TiNb3Al2C2 (P-3m1), biaxial ε∥ = -2%, (0001) plane / optB88-vdW / density of states within about 0.4 eV of the Fermi level 0.352 states/eV per atom
Rb2CdSnIBr5 (Pmmm) / GGA-PBEsol / theoretical band gap 0.00 eV
In2NAs (P3m1), +0.5% biaxial strain in the (0001) plane / GGA-PBEsol / lattice constant a 3.885 Å / lattice constant c 6.556 Å / density 6.174 g/cm³ / mean distance to the nearest neighbour 2.295 Å / shortest distance from In to its first shell of neighbours 2.164 Å / longest distance from In to its first shell of neighbours 2.305 Å
ordered W0.5Mo0.5S1.5Se0.5 (P3m1), (0001) in-plane biaxial strain of +1.6%, no out-of-plane cell relaxation / DFT-LDA / energy relative to the unstrained cell 7.450 meV/atom / mean in-plane stress, positive in tension 4.426 GPa
Pt2PdNiSi4 (Pm) / BLYP / density of states within about 0.2 eV of the Fermi level 0.306 states/eV per atom
Nb2CN (P4/nmm), uniaxial [001] strain of -2.4% / r²SCAN (remark: doubtful) / energy relative to the unstrained cell 13.56 meV/atom
Sr2TiNbO6 (P4/mmm), (001) in-plane biaxial strain of +1.5%, no out-of-plane cell relaxation / SevenNet-0 (machine-learned potential) / energy relative to the unstrained cell 6.741 meV/atom / mean in-plane stress, positive in tension 5.315 GPa
Sc2Ge2S5 (P-3m1) / vdW-DF-cx / hole mass (harmonic mean over directions) 0.486 m_e
Mo4AlS8 (F-43m) / GGA-PBEsol / theoretical band gap 0.00 eV
CuBiTe2 (Pnma) / GGA-PBEsol / theoretical smallest direct gap 0.576 eV
RbTe2Se6 (R-3m) / PET-MAD-S 1.6 (machine-learned potential) / formation energy -0.08 eV per atom
SrTaO2Se (P4/mmm) / DFT-LDA / density of states within about 0.2 eV of the Fermi level 0.308 states/eV per atom
Ag2CdPb (Fm-3m) / r²SCAN / density of states within about 0.2 eV of the Fermi level 0.305 states/eV per atom / mean Fermi velocity 12.48 10⁵ m/s
TaWMoSi6 (Cm), +3% shear strain between [100] and [010] / GGA-PBEsol / mean distance to the nearest neighbour 2.592 Å / shortest distance from W to its first shell of neighbours 2.590 Å / longest distance from W to its first shell of neighbours 2.655 Å
FeRu (P4/mmm), uniaxial [100] strain of -1% / PBE+D2 (remark: doubtful) / density of states within about 0.2 eV of the Fermi level 1.339 states/eV per atom / mean Fermi velocity 4.467 10⁵ m/s / energy relative to the unstrained cell 1.906 meV/atom / uniaxial stress, positive in tension -5.331 GPa
Mg2CuZnS4 (P4mm) / r²SCAN / volume 16.5 Å³ per atom
Zn2SeTe (P3m1) / GGA-PBE / lowest optical phonon at the zone centre (negative if imaginary) 44.24 cm⁻¹
ordered Mg0.5Zn0.5O (P4/mmm) / LAK / theoretical band gap 2.50 eV; vs measured: Mg0.5Zn0.5O (alloy): band gap 4.5 eV (film, metastable solid solution)
ZrTiN2 (P2/m) / GGA-PBE / density of states within about 0.4 eV of the Fermi level 0.395 states/eV per atom
half-Heusler ScNiSb (F-43m) / GGA-PBEsol (remark: doubtful) / formation energy -0.95 eV per atom
ZrSiC2 (P3m1) / PET-OMat-S+D3(BJ) (machine-learned potential) (remark: without LO-TO splitting) / highest zone-center phonon 854 cm⁻¹
Sc2Ge2Se2S3 (P3m1), +0.5% biaxial strain in the (0001) plane / rVV10 / energy relative to the unstrained cell 0.371 meV/atom / mean in-plane stress, positive in tension 0.584 GPa
Co4Hf4Si7 (I4/mmm), biaxial ε∥ = -1%, (001) plane / PET-MAD-S 1.6 (machine-learned potential) / volume 13.4 Å³ per atom
NbTi3O8 (Pmm2), +3% biaxial strain in the (100) plane / GGA-PBEsol / density of states within about 0.4 eV of the Fermi level 0.499 states/eV per atom / energy relative to the unstrained cell 18.47 meV/atom / mean in-plane stress, positive in tension 5.560 GPa
ordered W0.5Mo0.5S2 (P-6m2), biaxial ε∥ = -3%, (0001) plane / GFN1-xTB (tight binding) (remark: doubtful: it relaxed to a cell whose proportions differ from the given one's by over 8%) / electron effective mass 1.00 electron masses
ordered PtNiGe0.25Si1.75 (Pm), biaxial ε∥ = -3.6%, (001) plane / AM05 / density of states within about 0.4 eV of the Fermi level 0.315 states/eV per atom
SrAl3Ga (Cmme) / GGA-PBE / volume 22.3 Å³ per atom
AlB3N4 (P-4m2), biaxial ε∥ = +3%, (110) plane / GGA-PBE / volume 7.3 Å³ per atom
Ce2SnPbO6 (R3), (0001) in-plane biaxial strain of +3%, no out-of-plane cell relaxation / GGA-PBEsol / mean distance to the nearest neighbour 2.218 Å / shortest distance from O to its first shell of neighbours 2.193 Å / longest distance from O to its first shell of neighbours 2.349 Å
MnGaGe (P4/nmm), +1% biaxial strain in the (100) plane / PET-OMat-S (machine-learned potential) / volume 15.3 Å³ per atom
ReMn5Pt2 (P4/mmm), (001) in-plane biaxial strain of +3%, no out-of-plane cell relaxation / GGA-PBE / density of states within about 0.2 eV of the Fermi level 0.857 states/eV per atom / spin polarisation near the Fermi level -34.20 % / largest spin moment on one atom 3.448 μB / mean in-plane stress, positive in tension 5.831 GPa
VNbO4 (Pmmm), biaxial ε∥ = +0.5%, (001) plane / GGA-PBE / theoretical band gap 0.00 eV